Calculated properties

crystal; space group; system; theory; result
Ga3P2As; P3m1, No. 156; +0.75% uniaxial strain along [0001]; DFT-LDA; "lattice constant a 3.856 Å; lattice constant c 9.531 Å; density 4.682 g/cm³; mean distance to the nearest neighbour 2.354 Å; shortest distance from As to its first shell of neighbours 2.390 Å; longest distance from As to its first shell of neighbours 2.432 Å"
SnYSbS4; I-4m2, No. 119; -; PET-OMAD-S (machine-learned potential); lowest optical phonon at the zone centre (negative if imaginary) -99.40 cm⁻¹